Calculated properties

We ran HSE06-D3(BJ)//r²SCAN+rVV10 on the etch step (*Ge)2(*SiH)Ge• + IF5(g) → (*Ge)2(*SiH)GeF + IF4(g) (the dangling bond taking F from IF5) on Si$_{0.5}$Ge$_{0.5}$(100)-(2×1):H (one H per dimer atom) (1.22 nm² supercell) (remark: this method missed its lab check on barriers; a barrierless path may exist; one random arrangement of the alloy; other bonds change too; semilocal DFT tends to lower or remove radicals' barriers) and found that its reverse activation barrier with respect to the adsorbed final state is 2.43 eV and its max(E$_{later}$ − E$_{earlier}$) over all pairs of states on the reaction pathway, desorption included is 1.75 eV. We ran HSE06-D3(BJ)//r²SCAN+rVV10 with a CCSD(T) cluster correction on the etch step (*O)SiF3 + HF(g) + NH3(g) → *OH + NH3(g) + SiF4(g) (HF breaking the last Si-O back bond, with NH3 as the proton's relay; once the site has reacted with 2 HF) on (101) surface of α-cristobalite SiO$_{2}$ with 4.9 fluorine atoms per square nanometer (1.63 nm² supercell) (remark: r2SCAN+rVV10 missed its lab check on barriers; a barrierless path may exist; a higher saddle may lie on the way; the saddle covers only a later part of the step; the saddle covers only part of the step) and found that its reverse activation barrier with respect to the adsorbed final state is 0.08 eV. When the reaction O-Hf(C5H5)(NMe2)2* + H2O → O-Hf(C5H5)(NMe2)(OH)* + HNMe2 (co-reactant's ligand exchange; following O-H* + HfCp(NMe2)3 → O-Hf(C5H5)(NMe2)2* + HNMe2; the grafted Hf is bonded to one O of the surface) on amorphous Ta$_{2}$O$_{5}$ surface bearing 4.7 OH groups per nm² (surface cell area 1.27 nm²) is calculated with RPBE//r²SCAN+rVV10 (remark: r2SCAN+rVV10 missed its lab check on barriers; a higher saddle may lie on the way; a lower path may exist; one patch of a glass that a learned potential made; other bonds change too; the barrier may be largely the molecule's release from another site; the starting surface has a lower form), the E$_{b}$,rev referenced to the adsorbed products is 0.46 eV. When the reaction Zr(NMe2)4 → Zr(NMe2)3* + NMe2* (dissociative adsorption) on bare ZrO$_{2}$($\bar{1}$11) in the monoclinic phase (1.33 nm² surface cell) is calculated with rev-vdW-DF2//r²SCAN+rVV10 (remark: r2SCAN+rVV10 missed its lab check on barriers; a higher saddle may lie on the way; a lower path may exist; other bonds change too; the saddle covers only a later part of the step; the saddle covers only part of the step), the reverse activation barrier E$_{a}$,r is 0.32 eV.